Q: What does r2SCAN meta-GGA give for CaMgCuGe2 in I-4m2?
A: The worst-axis ρ0λ is 25.4 ×10⁻¹⁶ Ω m².